DFT results

r²SCAN gives Sc11TiCo7B16 [P6/mmm] a theoretical band gap of 0.00 eV.
r²SCAN+U gives MgTi3O4 [Fm-3m, No. 225] a theoretical band gap of 0.10 eV.
r²SCAN gives CaRu2O6 [Pnma, No. 62] a theoretical band gap of 0.41 eV.
r²SCAN+U gives IrVO3 [P21, No. 4] a theoretical band gap of 0.00 eV.
HSE06 predicts that HgBeTe2 [Pna21, No. 33] has a theoretical band gap of 1.89 eV.
HSE06 predicts that MgRuO4 [I41md, No. 109] has a theoretical band gap of 0.13 eV.
r²SCAN+rVV10 gives HfSbPS6 [P-1, No. 2] a theoretical band gap of 2.06 eV.
G0W0 with spin-orbit coupling predicts that Sb2Te3 [Pnma, No. 62] has a theoretical band gap of 0.73 eV. Experiment gives Sb2Te3 (phase not stated) a band gap of 0.3 eV (thermal gap, slowly crystallized samples; zero gap also reported).
HSE06 gives Mg3BeFe8O16 [P63mc] a theoretical band gap of 2.38 eV.
HSE06 gives BaMn2BiAs [I4mm] a theoretical band gap of 0.81 eV.
r²SCAN predicts that ZnGeO2 [Pca21, No. 29] has a theoretical band gap of 2.88 eV.
r²SCAN predicts that AlMo3O6 [P1, No. 1] has a theoretical band gap of 0.21 eV.
HSE06 predicts that Sc2IrO6 [P321, No. 150] has a theoretical band gap of 1.96 eV.
HSE06 gives tetragonal CsHF2 a theoretical band gap of 8.62 eV.
PBEsol predicts that HfNbMn4 [P63mc, No. 186] has a theoretical band gap of 0.00 eV.
r²SCAN predicts that Mg3O2 [P3m1, No. 156] has a theoretical band gap of 0.00 eV.